First-principles data

| crystal | space group | theory | result |
|---|---|---|---|
| rhombohedral CsRb3Gd4Te8 | R-3m, no. 166 | MACE-MPA-0 (machine-learned potential) | ΔEf -1.44 eV/atom |
| BaNiGe2 | Cmcm | hybrid DFT (HSE06) | density of electronic states g(E) within roughly 0.2 eV on either side of the Fermi level 0.460 states/eV per atom |
| trigonal PbCdSnTe3 | P3m1, no. 156 | rSCAN | density of electronic states g(E) within roughly 0.2 eV on either side of the Fermi level 0.025 states/eV per atom |
| tetragonal Nb2Co2SiGe | P-4m2, no. 115 | MS-PBEl | average electron effective mass 0.24 m_e |